Formula, Symmetry, Method, Remark, Result, lab value
monoclinic Na4CuO3, Cc, HSE06 hybrid DFT, -, calculated minimum vertical gap between the valence and conduction bands 2.87 eV, -
zinc sulfide polytype 54R, -, r2SCAN meta-GGA, -, calculated minimum vertical gap between the valence and conduction bands 2.72 eV, "ZnS (zincblende, F-43m): band gap = 3.8 eV (direct)"
rock-salt scandium nitride, Fm-3m, GW (G0W0 from r2SCAN), -, calculated minimum vertical gap between the valence and conduction bands 2.11 eV; QP renormalization factor Z_VBM 0.75; Z factor at the conduction band edge 0.78, smallest direct gap = 2.1 eV (rock-salt)
SrLaCuTeS2, Cmcm, HSE06 hybrid DFT, -, calculated minimum vertical gap between the valence and conduction bands 1.70 eV; calculated SOC-corrected band gap 1.63 eV; calculated spin-orbit-corrected direct band-gap energy 1.63 eV, -
NaYbAs2O7, C2, HSE06 hybrid DFT, -, calculated minimum vertical gap between the valence and conduction bands 5.21 eV, -
orthorhombic calcium thiosilicate, Ama2, HSE06 hybrid DFT, -, calculated minimum vertical gap between the valence and conduction bands 4.28 eV; calculated SOC-corrected band gap 4.19 eV, -
triclinic C13H9AlBCl6N, P-1, HSE06 hybrid DFT, -, calculated minimum vertical gap between the valence and conduction bands 2.56 eV; calculated SOC-corrected band gap 2.52 eV, -
trigonal KTbHgBr6, P-31c, HSE06 hybrid DFT, 4f levels left out, calculated minimum vertical gap between the valence and conduction bands 3.46 eV; calculated SOC-corrected band gap 3.37 eV; calculated spin-orbit-corrected direct band-gap energy 3.37 eV, -
In(TeO3)Cl, P21/c, HSE06 hybrid DFT, -, calculated minimum vertical gap between the valence and conduction bands 4.51 eV; calculated SOC-corrected band gap 4.38 eV; calculated spin-orbit-corrected direct band-gap energy 4.45 eV, -
monoclinic lanthanum pentaphosphide, P2_1/m, GW (G0W0 from r2SCAN), -, calculated minimum vertical gap between the valence and conduction bands 0.76 eV; QP renormalization factor Z_VBM 0.75; Z factor at the conduction band edge 0.76; calculated SOC-corrected band gap 0.61 eV; calculated spin-orbit-corrected direct band-gap energy 0.76 eV, -
orthorhombic Tl2Cr3O12, Pbcn, HSE06 hybrid DFT, -, calculated minimum vertical gap between the valence and conduction bands 3.12 eV; calculated SOC-corrected band gap 3.12 eV; calculated spin-orbit-corrected direct band-gap energy 3.12 eV, -
monoclinic V5O12, C2, HSE06 hybrid DFT, -, calculated minimum vertical gap between the valence and conduction bands 2.76 eV, -
orthorhombic Sm2PuN4, Pbam, HSE06 hybrid DFT, 4f levels left out, calculated minimum vertical gap between the valence and conduction bands 2.07 eV, -
InAlTe2, I4/mcm, HSE06 hybrid DFT, -, calculated minimum vertical gap between the valence and conduction bands 0.26 eV; calculated SOC-corrected band gap 0.18 eV; calculated spin-orbit-corrected direct band-gap energy 0.26 eV, -
tetragonal LiGeBO4, I-4, HSE06 hybrid DFT, -, calculated minimum vertical gap between the valence and conduction bands 7.05 eV; calculated SOC-corrected band gap 6.79 eV, -
triclinic Ca2ZrTiSi2O10, P-1, GW (G0W0 from r2SCAN), -, calculated minimum vertical gap between the valence and conduction bands 5.83 eV; QP renormalization factor Z_VBM 0.76; Z factor at the conduction band edge 0.74; calculated SOC-corrected band gap 5.80 eV; calculated spin-orbit-corrected direct band-gap energy 5.83 eV, -
BiSnIrO6, P-31c, HSE06 hybrid DFT, -, calculated minimum vertical gap between the valence and conduction bands 0.43 eV, -
monoclinic AcCoF6, C2/m, HSE06 hybrid DFT, -, calculated minimum vertical gap between the valence and conduction bands 4.26 eV; calculated SOC-corrected band gap 4.21 eV, -
orthorhombic RbKCdH4, Cmcm, r2SCAN meta-GGA, -, calculated minimum vertical gap between the valence and conduction bands 3.62 eV, -
rhombohedral LiAgF6, R-3, HSE06 hybrid DFT, -, calculated minimum vertical gap between the valence and conduction bands 3.42 eV; calculated SOC-corrected band gap 3.41 eV, -
tetragonal BaBi4O6Br2, I4/mmm, HSE06 hybrid DFT, -, calculated minimum vertical gap between the valence and conduction bands 0.75 eV; calculated SOC-corrected band gap 0.06 eV; calculated spin-orbit-corrected direct band-gap energy 0.59 eV, -
trigonal RbNaPuF6, P-31c, HSE06 hybrid DFT, -, calculated minimum vertical gap between the valence and conduction bands 3.97 eV, -
orthorhombic ZnBrCl, Cmc2_1, HSE06 hybrid DFT, -, calculated minimum vertical gap between the valence and conduction bands 4.97 eV; calculated SOC-corrected band gap 4.88 eV, -
BaCa(CO3)2, P321, HSE06 hybrid DFT, -, calculated minimum vertical gap between the valence and conduction bands 6.10 eV; calculated SOC-corrected band gap 6.10 eV, -
Cs3AgCu2Cl8, C2/m, HSE06 hybrid DFT, -, calculated minimum vertical gap between the valence and conduction bands 1.03 eV, -
BaTaSbS6, P312, HSE06 hybrid DFT, -, calculated minimum vertical gap between the valence and conduction bands 1.04 eV; calculated SOC-corrected band gap 0.89 eV; calculated spin-orbit-corrected direct band-gap energy 0.99 eV, -
tetragonal K2BaTa2O7, I4/mmm, r2SCAN meta-GGA, -, calculated minimum vertical gap between the valence and conduction bands 2.93 eV; calculated SOC-corrected band gap 2.57 eV, -
monoclinic cobalt diarsenide, -, HSE06 hybrid DFT, -, calculated minimum vertical gap between the valence and conduction bands 0.40 eV; calculated SOC-corrected band gap 0.27 eV; calculated spin-orbit-corrected direct band-gap energy 0.40 eV, "band gap = 0.35 eV (thermal gap, approximate)"
MgB12, Fm-3m, HSE06 hybrid DFT, -, calculated minimum vertical gap between the valence and conduction bands 1.91 eV; calculated SOC-corrected band gap 1.04 eV, -
triclinic SrCu(SO4)2, P-1, HSE06 hybrid DFT, -, calculated minimum vertical gap between the valence and conduction bands 4.13 eV, -
orthorhombic CsCdRhF6, Imma, HSE06 hybrid DFT, -, calculated minimum vertical gap between the valence and conduction bands 3.36 eV; calculated SOC-corrected band gap 3.31 eV, -
monoclinic LiIn2GaI4, P2/m, HSE06 hybrid DFT, -, calculated minimum vertical gap between the valence and conduction bands 1.46 eV; calculated SOC-corrected band gap 1.31 eV; calculated spin-orbit-corrected direct band-gap energy 1.40 eV, -